[r2SCAN meta-GGA] hexagonal Ta4ZnC3 in P6_3/mmc: stiffness matrix element C11 = 504 GPa, stiffness matrix element C12 = 146 GPa, stiffness matrix element C13 = 135 GPa, stiffness matrix element C33 = 378 GPa, stiffness matrix element C44 = 172 GPa
[r2SCAN meta-GGA] tetragonal Y2Rh5Ga2Bi in P4/mbm: stiffness matrix element C11 = 211 GPa, stiffness matrix element C12 = 106 GPa, stiffness matrix element C13 = 107 GPa, stiffness matrix element C33 = 252 GPa, stiffness matrix element C44 = 56.0 GPa, stiffness matrix element C66 = 75.3 GPa
[r2SCAN meta-GGA] Ti5In in Cmmm: stiffness matrix element C11 = 135 GPa, stiffness matrix element C12 = 97.2 GPa, stiffness matrix element C13 = 94.2 GPa, stiffness matrix element C22 = 138 GPa, stiffness matrix element C23 = 89.5 GPa, stiffness matrix element C33 = 139 GPa
[r²SCAN+rVV10] monoclinic Tl2Hg2PdCl8 in C2/m: stiffness matrix element C46 = 1.1 GPa
[r2SCAN meta-GGA] Ta5NbC6 in C2/m: stiffness matrix element C46 = 55.2 GPa
[r²SCAN+U] monoclinic FeSbO2F2 in C2/c: stiffness matrix element C44 = 56.0 GPa, stiffness matrix element C55 = 56.2 GPa, stiffness matrix element C66 = 54.2 GPa, stiffness matrix element C15 = -17.0 GPa, stiffness matrix element C25 = -4.4 GPa, stiffness matrix element C35 = -28.0 GPa
[r²SCAN+rVV10] CsGdZnSe3 in Cmcm: stiffness matrix element C11 = 68.5 GPa, stiffness matrix element C12 = 16.3 GPa, stiffness matrix element C13 = 11.3 GPa, stiffness matrix element C22 = 36.8 GPa, stiffness matrix element C23 = 11.6 GPa, stiffness matrix element C33 = 84.2 GPa
[r²SCAN+U] RbCrP2O7 in P21/c: stiffness matrix element C46 = -0.6 GPa
[r2SCAN meta-GGA] YMnZn11 in C2/m: stiffness matrix element C44 = 83.4 GPa, stiffness matrix element C55 = 61.9 GPa, stiffness matrix element C66 = 56.7 GPa, stiffness matrix element C15 = -0.6 GPa, stiffness matrix element C25 = -3.2 GPa, stiffness matrix element C35 = 4.0 GPa
[r²SCAN+U] BaLaMn2O6 in P4/mmm: stiffness matrix element C11 = 289 GPa, stiffness matrix element C12 = 118 GPa, stiffness matrix element C13 = 115 GPa, stiffness matrix element C33 = 295 GPa, stiffness matrix element C44 = 116 GPa, stiffness matrix element C66 = 119 GPa
[r2SCAN meta-GGA] hexagonal Ti4InC2Se in P-6m2: stiffness matrix element C11 = 314 GPa, stiffness matrix element C12 = 73.5 GPa, stiffness matrix element C13 = 70.7 GPa, stiffness matrix element C33 = 289 GPa, stiffness matrix element C44 = 108 GPa
[r²SCAN+rVV10] C18H10Cd2N4O12 in C2/m (remark: elastically unstable): stiffness matrix element C46 = 1.0 GPa
[r2SCAN meta-GGA] RhZn4 in I4/m: stiffness matrix element C16 = -18.3 GPa
[r2SCAN meta-GGA] orthorhombic Ru5Ir3 in Pmm2: stiffness matrix element C44 = 145 GPa, stiffness matrix element C55 = 202 GPa, stiffness matrix element C66 = 147 GPa
[r2SCAN meta-GGA] orthorhombic Y6AgS4 in Cmcm: stiffness matrix element C11 = 134 GPa, stiffness matrix element C12 = 70.7 GPa, stiffness matrix element C13 = 45.5 GPa, stiffness matrix element C22 = 129 GPa, stiffness matrix element C23 = 52.9 GPa, stiffness matrix element C33 = 151 GPa
[r2SCAN meta-GGA] monoclinic Y2Pt6Sn in C2/m: stiffness matrix element C11 = 251 GPa, stiffness matrix element C12 = 116 GPa, stiffness matrix element C13 = 113 GPa, stiffness matrix element C22 = 258 GPa, stiffness matrix element C23 = 140 GPa, stiffness matrix element C33 = 220 GPa
[r2SCAN meta-GGA] hexagonal TiVC2 in P6_3/mmc: stiffness matrix element C11 = 525 GPa, stiffness matrix element C12 = 136 GPa, stiffness matrix element C13 = 185 GPa, stiffness matrix element C33 = 471 GPa, stiffness matrix element C44 = 127 GPa
[r2SCAN meta-GGA] monoclinic La2N2Te in C2/c: stiffness matrix element C46 = -11.9 GPa
[r2SCAN meta-GGA] hexagonal Mg3PtAl3Sn2 in P-62m: stiffness matrix element C11 = 120 GPa, stiffness matrix element C12 = 47.3 GPa, stiffness matrix element C13 = 45.5 GPa, stiffness matrix element C33 = 132 GPa, stiffness matrix element C44 = 33.9 GPa
[r2SCAN meta-GGA] Sc4Mg3Sn in R-3m: stiffness matrix element C11 = 124 GPa, stiffness matrix element C12 = 35.5 GPa, stiffness matrix element C13 = 16.5 GPa, stiffness matrix element C33 = 144 GPa, stiffness matrix element C44 = 28.6 GPa, stiffness matrix element C14 = -25.9 GPa
[r2SCAN meta-GGA] hexagonal LaCo3Cu2 in P6/mmm: stiffness matrix element C11 = 190 GPa, stiffness matrix element C12 = 98.5 GPa, stiffness matrix element C13 = 67.9 GPa, stiffness matrix element C33 = 188 GPa, stiffness matrix element C44 = 44.6 GPa
[r²SCAN+rVV10] monoclinic C7H10N2 in P2_1/c: stiffness matrix element C44 = 13.4 GPa, stiffness matrix element C55 = 3.0 GPa, stiffness matrix element C66 = 7.2 GPa, stiffness matrix element C15 = 1.3 GPa, stiffness matrix element C25 = -2.1 GPa, stiffness matrix element C35 = -0.1 GPa
[r²SCAN+U] orthorhombic CuMnPdO4 in Imma: stiffness matrix element C11 = 256 GPa, stiffness matrix element C12 = 112 GPa, stiffness matrix element C13 = 123 GPa, stiffness matrix element C22 = 254 GPa, stiffness matrix element C23 = 136 GPa, stiffness matrix element C33 = 227 GPa
[r²SCAN+rVV10] orthorhombic SmAsTe in Pnma: stiffness matrix element C44 = 46.2 GPa, stiffness matrix element C55 = 40.6 GPa, stiffness matrix element C66 = 71.2 GPa
[r2SCAN meta-GGA] Sr2Rh2Zn3 in C2/m: stiffness matrix element C46 = 0.7 GPa
[r²SCAN+U] monoclinic LiFeP2O7 in P2_1: stiffness matrix element C11 = 147 GPa, stiffness matrix element C12 = 39.1 GPa, stiffness matrix element C13 = 47.0 GPa, stiffness matrix element C22 = 123 GPa, stiffness matrix element C23 = 49.0 GPa, stiffness matrix element C33 = 130 GPa
[r2SCAN meta-GGA] MgPt2Si in Cmcm: stiffness matrix element C44 = 61.8 GPa, stiffness matrix element C55 = 60.7 GPa, stiffness matrix element C66 = 75.4 GPa
[r2SCAN meta-GGA] orthorhombic Ca3ZnO4 in Pmn2_1: stiffness matrix element C44 = 57.0 GPa, stiffness matrix element C55 = 57.8 GPa, stiffness matrix element C66 = 11.5 GPa
[r²SCAN+rVV10] ZrSeS2 in P21/m: stiffness matrix element C44 = 19.0 GPa, stiffness matrix element C55 = 10.7 GPa, stiffness matrix element C66 = 32.8 GPa, stiffness matrix element C15 = 0.1 GPa, stiffness matrix element C25 = 1.0 GPa, stiffness matrix element C35 = 2.6 GPa
[r²SCAN+rVV10] monoclinic Sn2OF2 in C2/m: stiffness matrix element C46 = 2.0 GPa
[r²SCAN+rVV10] trigonal Ti3Te4Se2 in P3m1: stiffness matrix element C11 = 90.6 GPa, stiffness matrix element C12 = 22.6 GPa, stiffness matrix element C13 = 13.0 GPa, stiffness matrix element C33 = 36.8 GPa, stiffness matrix element C44 = 13.1 GPa, stiffness matrix element C14 = -4.5 GPa
[r²SCAN+rVV10] orthorhombic ordered Ga0.5Al0.5Te in Pnma: stiffness matrix element C44 = 23.5 GPa, stiffness matrix element C55 = 14.7 GPa, stiffness matrix element C66 = 17.6 GPa